Computed values

[DFT-r2SCAN] La₃Ge₅ in #189: net magnetic moment = 0.0 μB per atom
[r2SCAN+U] Mg₃₀CdFeO₃₂ in #123: formation energy = -2.9 eV per atom
[DFT-HSE06] MgNi2Si2 in P-3m1: density = 4.99 g/cm³, energy above competing phases = 37 meV/atom
[r2SCAN+U+rVV10] VSbO₅ in #19: formation energy = -1.9 eV per atom
[DFT-r2SCAN] Pd₆InSnB in #216: bulk modulus = 161 GPa
[DFT-r2SCAN] La₂Si₂O₇(20-1) surface in #12: surface energy = 1.0 J/m²
[the study of a defect (r2SCAN, against HSE06's band edges)] B₈SbAs₇ in #216, Hᵢ: defect's formation energy in mid-gap, under the growth that favours it = 2.74 eV
[r2SCAN+rVV10] MgZnGa₂Al₂Te₂Se₆ in #3: net magnetic moment = 0.0 μB per atom